At the RPBE level, Ge at the coincidence interface of Cu(111) with O-terminated α-quartz SiO2(0001) (one solute atom per 0.66 nm², matched at 4:1 surface cells, rotated by 0°, SiO2 strained by 2.8% and 2.8%) (remark: not checked against measurements; an idealized interface, with no sites tried inside the SiO2) shows a minimum segregation energy over all sites, relative to a substitutional site in bulk Cu (negative if bound) of -0.39 eV.
At the transition-state theory on HSE06-D3(BJ)//r2SCAN+rVV10 level, the reaction O-Zr(NMe2)3* + N2H4 → O-Zr(NMe2)2(NHNH2)* + HNMe2 (co-reactant's ligand exchange; following O-H* + Zr(NMe2)4 → O-Zr(NMe2)3* + HNMe2; the grafted Zr is bonded to one O and one OH of the surface) on α-cristobalite SiO<sub>2</sub>(101) surface with 4.9 single silanol groups/nm² (1.63 nm² cell) (remark: r2SCAN+rVV10 missed its lab check on barriers; a barrierless path may exist; the starting surface has a lower form) shows a log10 of the first-order rate constant in s⁻¹ for barrier crossing from the adsorbed state at 100 °C of 5.2, a log10 of the first-order rate constant in s⁻¹ for barrier crossing from the adsorbed state at 200 °C of 6.9, a log10 of the first-order rate constant in s⁻¹ for barrier crossing from the adsorbed state at 300 °C of 8.0 and a log10 of the first-order rate constant in s⁻¹ for barrier crossing from the adsorbed state at 400 °C of 8.7.
According to RPBE//rev-vdW-DF2, Si<sub>2</sub>H<sub>6</sub>* → SiH<sub>3</sub>SiH<sub>2</sub>* + H*, Ni/Si-terminated NiSi(111), 1.9 Me-amd nm⁻² precoverage (1.54 nm² cell, Me-amd: N,N'-dimethylacetamidinate) (remark: an adsorbed state may be short-lived; the layer rearranges into a higher form than its reference, and a lower one may exist; the search may have missed a lower arrangement of the layer; getting through the layer probably has a higher barrier; the reactant is unbound in this method, so this means little) has a reaction barrier measured from the adsorbed reactant of 0.26 eV.
At the DFT (r2SCAN) level, Mg on Si's site in 4H-SiC in P63mc (4H polytype, charge 0, C3v symmetry, local vibrational mode: the highest of 3, mostly of atoms other than the defect's Mg, in a phonon gap) shows a kinetic energy distribution (KED) fraction for one carbon atom 2.06 Å from the defect's magnesium of 0.59 and a KE(defect Mg)/KE(mode) of 0.06.
According to r2SCAN on HSE06 geometries, antisite nitrogen on the boron sublattice paired with a hydrogen interstitial in hexagonal BN (at the measured lattice, charge -2, spin 1/2, about C1 symmetry, nucleus: N with 3 B at 1.43 to 1.47 Å, 3.06 Å from the atom with the most spin) (remark: in a test radical the isotropic part was over 25% off the all-electron value) has an isotropic hyperfine parameter A<sub>iso</sub> of ¹⁴N of 5.61 MHz and a ¹⁴N anisotropic hyperfine constant b (A∥ = a + 2b) of 0.90 MHz.
According to rev-vdW-DF2 with HSE06 band edges, a cadmium-on-bismuth substitution in monoclinic BiSbTe<sub>3</sub> in P2/m (an ordered alloy, with the pure elements as reservoirs) (remark: an unsure finite-size correction; not checked against measurements) has a defect formation energy with E<sub>F</sub> halfway between the VBM and CBM of -0.11 eV and a favoured charge state with the Fermi energy at the middle of the band gap of -1 e.
According to r2SCAN+rVV10, Hf<sub>0.5</sub>Zr<sub>0.5</sub>O<sub>2</sub>:Ba (Pca2₁, 6.25% cation-site substitution, 3.12% of O sites vacant for charge balance) (clamped to the polar phase's (001) plane at -2% biaxial strain, in its own lowest orientation, one quasi-random Hf15Zr15Ba2O62 cell) has an average effective coordination number of O of 3.2 and an average bond length l<sub>av</sub> of O of 2.131 angstrom.
According to LAK on r2SCAN geometries, a Ga atom (bonded to 5 O; 3.42 Å from the defect) at an O vacancy (charge 0; the missing O was bonded to 3 Ga; nearest metals Ga at 1.6 Å, Ga at 1.7 Å, Ga at 1.8 Å, Ga at 3.2 Å and Ga at 3.4 Å) in amorphous Ga2O3 (remark: such values missed their lab check; a learned potential made the glass) has a nuclear quadrupole coupling constant C_Q of ⁷¹Ga of -11.7 MHz.
According to PBEsol ΔSCF on r2SCAN+rVV10 geometries, an O atom (in C4H10AlO; bonded to C and Al, and to Hf of the surface) of the adsorbed product of the step O-H* + AlMe2(OiPr) → O-AlMe(OiPr)* + CH4 on amorphous HfO<sub>2</sub> with a surface OH density of 6.7 nm⁻² (coverage 0.84 per nm²) (remark: not checked against measurements; one small patch, and a learned potential made the glass; the product may have lower forms) has an O 1s core-electron binding energy shift (ΔCEBE) from O bonded to both C and Al in an isolated (CH3)2AlOCH(CH3)2 molecule of -0.56 eV.
At the r2SCAN+rVV10//rev-vdW-DF2 level, the reaction Rh(EtCp)(chd)(g) + 7 NH3(g) → Rh(s) + C6H6(g) + 7 HCN(g) + 25/2 H2(g) (chd: 1,3-cyclohexadiene) (remark: this method missed its lab check, putting depositions too far uphill) shows an electronic contribution to the reaction energy of 16.97 eV, a thermodynamic driving force as ΔG of reaction at 200 °C, each gas at 1 bar of 6.04 eV, a thermodynamic driving force as ΔG of reaction at 300 °C, each gas at 1 bar of 4.37 eV and a thermodynamic driving force as ΔG of reaction at 400 °C, each gas at 1 bar of 2.66 eV.
At the rev-vdW-DF2 level, the band of the symmetric W-N stretch of N bonded to two C and two W (mixed with the motion of the slab's own bonds; one mode per cell) at the reacting site after the step SiMe3(NMe2) → SiMe3* + NMe2* on adsorbate-free W(110) (1.1 nm² cell) (remark: such values missed their lab check in r2SCAN+rVV10; the product may have lower forms) shows a harmonic vibrational frequency of 301 cm⁻¹.
At the r2SCAN+rVV10 level, a short-circuited Al(001)/PbTiO<sub>3</sub>(001)/Al(001) capacitor with a tetragonal P4mm film (16 cation planes thick, ending in TiO2 below and PbO above, fcc Al strained to fit the film, abrupt single-domain model, at the bottom electrode) (remark: this method missed its lab check; carriers spilled into the film in r2SCAN+rVV10, so barriers and fields reflect a pinned band edge, not the interface; an electrode reconstructed; sensitive to the k-mesh; includes any change in the interface's bonding) shows a ΔΦ<sub>B</sub> for electrons (P away from electrode − P toward electrode) of 0.33 eV and an effective screening length λ of 0.017 angstrom.
At the PBE0-D3(BJ)//ωB97X-D3(BJ) level, the gas-phase dissociative ionization e⁻ + Mn(OH)(Me-amd) → Mn(Me-amd) + OH⁺ + 2 e⁻ (Me-amd: N,N'-dimethylacetamidinato) (remark: not checked against measurements) shows a thermochemical reaction threshold ΔE(0 K) of 17.24 eV.
At the HSE06 ΔSCF level, an O atom (bonded to 1 H at 0.98 Å, 1 Ga at 1.97 Å, 1 Zn at 2.02 Å and 1 In at 2.42 Å; bonded to the added H; 1.6 Å into the amorphous In3GaZn2O8 from the interface) at an In vacancy with added H (charge +1; spin moment 1 μB; 1.6 Å into the amorphous In3GaZn2O8 from the interface) in a stack of amorphous Al<sub>2</sub>O<sub>3</sub> film on amorphous In<sub>3</sub>GaZn<sub>2</sub>O<sub>8</sub> (remark: atoms' shifts narrowly missed their lab check; one small model of the interface; the mean of any spin-split line; the passivant doesn't stay bonded at the defect) shows a defect-induced shift in the O 1s binding energy of the same atom of 2.36 eV.
According to HSE06 on r2SCAN geometries, an O atom (bonded to 3 Ga at 1.83 to 1.96 Å) in amorphous Ga-Zn oxide (Ga:Zn = 2:1) (defect-free, quenched sample 6) (remark: such values missed their lab check; a learned potential made the glass) has a ¹⁷O quadrupole coupling C_Q (eQV_zz/h) of 5.68 MHz.
According to r2SCAN ΔSCF on r2SCAN+rVV10 geometries, a C atom (bonded to 3 H and C; one of 2 alike) of intact adsorbed AlMe2(OiPr) on bare Cu(111) (coverage 0.67 per nm²) (remark: not checked against measurements) has a core-level C 1s binding-energy shift (relative to C bonded to 3 H and C in gaseous AlMe2(OiPr), after adding the adsorbate-free surface's work function) of -1.11 eV, an initial-state part of the C 1s shift (relative to C bonded to 3 H and C in gaseous AlMe2(OiPr), after adding the adsorbate-free surface's work function) of 0.95 eV and a final-state (screening) part of the C 1s shift (relative to C bonded to 3 H and C in gaseous AlMe2(OiPr), after adding the adsorbate-free surface's work function) of -2.06 eV.